clean C54-TiSi2(001), reaction [C2H5O]* + MoCl5 → Cl* + [C2H5O]MoCl4 at a full inhibitor layer of ethanol (bound by EtOH → C2H5O* + H*; 5.1 per nm²), lateral cell area 1.57 nm², under 10 Pa of gas by transition-state theory on r²SCAN+rVV10 (remark: not checked against measurements; an unconfirmed saddle; the adsorbed precursor is ionized, so this holds only at about one per cell; the slab has a lower form; with estimated vibrations) → Arrhenius activation energy of the reaction from the adsorbed state (400 °C) 0.82 eV, log10 of the prefactor of the reaction from the adsorbed state in s⁻¹ (400 °C) 10.7, log10 of the rate constant of the reaction from the adsorbed state in s⁻¹ (400 °C) 4.5
Mo native oxide, modeled as a-MoO3 with 4.1 OH/nm², reaction O-[C6H11]* + Hf(NMe2)4 → O-Hf(NMe2)3* + [C6H11]NMe2 (Hf(NMe2)4 = tetrakis(dimethylamido)hafnium) at a full inhibitor layer of 3-hexyne (bound by hexyne + H* → C6H11*; 2.7 per nm²), less one molecule per cell,, supercell area of 1.46 nm² by HSE06-D3(BJ)//r²SCAN+rVV10 (remark: not checked against measurements; one patch of a glass that a learned potential made) → reaction energy (from the separated reactants to the adsorbed products) -1.79 eV, reaction energy (from the separated reactants to the separated products) -1.24 eV
amorphous SiO2 with 4.1 OH/nm², reaction O-[C3H9Si]* + TiI4 → O-TiI3* + [C3H9Si]I at a full inhibitor layer of (dimethylamino)trimethylsilane (bound by SiMe3(NMe2) + H* → SiC3H9* + C2H7N; 2.8 per nm²), lateral cell area 1.45 nm², under 10 Pa of gas by transition-state theory on rev-vdW-DF2//r²SCAN+rVV10 (remark: not checked against measurements; one patch of a glass that a learned potential made; the slab has a lower form; with estimated vibrations) → log10 of the net rate per site in s⁻¹, ignoring competing reactions (250 °C) -22.4, log10 of the net rate per site in s⁻¹, ignoring competing reactions (400 °C) -17.9, log10 of the net rate per site in s⁻¹, ignoring competing reactions (550 °C) -14.9
wurtzite CoO(0001) with 5.7 bridging OH per nm² (a model of cobalt's native oxide), carrying the product of MoOF4 → MoOF3* + F*, reaction MoOF3* + H2 → MoHOF2* + HF, lateral cell area 1.40 nm², under 10 Pa of gas by transition-state theory on HSE06-D3(BJ)//r²SCAN+rVV10 (remark: not checked against measurements; a lower path may exist; a spin crossing wasn't calculated; the precursor's own reaction is doubtful; the products lie above the transition state; the saddle covers only part of the step) → Arrhenius activation energy of the reaction from the adsorbed state (250 °C) 1.51 eV, log10 of the rate constant of the reaction from the adsorbed state in s⁻¹ (250 °C) -2.8, log10 of the reaction probability per collision (250 °C) -16.4
bare Cu(100), reaction [C4H9S]* + Hf(NMe2)4 → NMe2* + [C4H9S]Hf(NMe2)3 (Hf(NMe2)4 = tetrakis(dimethylamido)hafnium) at a full inhibitor layer of butanethiol (bound by BuSH → C4H9S* + ½ H2; 5.9 per nm²), less one molecule per cell,, 1.01 nm² cell, gas at 10 Pa by transition-state theory on optB88-vdW//r²SCAN+rVV10 (remark: not checked against measurements; a surface atom is drawn up, over an unknown barrier; an inhibitor lifts off the surface, over an unknown barrier; from a constrained structure, not a true saddle; the reference layer relaxed to a lower form; with estimated vibrations) → log10 of the rate constant of the reaction from the adsorbed state in s⁻¹ (250 °C) -12.7
amorphous HfO2 with 6.7 OH/nm², reaction O-H* + HfCl4 → O-HfCl3* + HCl at a full inhibitor layer of butanoic acid (bound by nPrCOOH + OH* → C4H7O2* + H2O; 5.0 per nm²), lateral cell area 1.19 nm², under 10 Pa of gas by transition-state theory on HSE06-D3(BJ)//r²SCAN+rVV10 (remark: not checked against measurements; a lower path may exist; from a constrained structure, not a true saddle; one patch of a glass that a learned potential made; the final products' energy is unknown; with estimated vibrations) → log10 of the net rate per site in s⁻¹, ignoring competing reactions (150 °C) -33.6, log10 of the net rate per site in s⁻¹, ignoring competing reactions (250 °C) -27.4, log10 of the net rate per site in s⁻¹, ignoring competing reactions (350 °C) -23.2
disordered RuO2 layer on Ru(0001), with 3.8 OH per nm² (a model of ruthenium's native oxide), H2 adsorbed on a full inhibitor layer of bis(dimethylamino)dimethylsilane (bound by SiMe2(NMe2)2 + H* → SiC4H12N* + C2H7N; 1.9 per nm²), 1.57 nm² cell, gas at 10 Pa by transition-state theory on r²SCAN+rVV10 (remark: this method missed its lab check on layers' densities and losses; one patch of a glass that a learned potential made; the reference surface relaxed to a lower form) → log10 of the equilibrium fractional coverage by the intact molecule, ignoring reactions (250 °C) -8.2
amorphous Al2O3 surface with 7.2 OH per nm², after dissociative adsorption Ru(chd)(CO)3 → Ru(chd)(CO)2* + CO, reaction Ru(chd)(CO)2* + H2 → Ru(chd)(CO)2(H2) (which leaves the surface), supercell area of 1.11 nm² by rev-vdW-DF2//r²SCAN+rVV10 (remark: not checked against measurements; one patch of a glass that a learned potential made; the slab has a lower form) → reaction energy (from the separated reactants to the adsorbed products) 0.09 eV, reaction energy (from the separated reactants to the separated products) 0.76 eV, desorption energy of the gaseous product 0.67 eV